Simulation summary

Crystal & Symmetry & Functional & Bulk modulus [GPa] \\
\hline
CaHgOCl$_2$ & P2$_1$/m & r2SCAN+rVV10 & 34 \\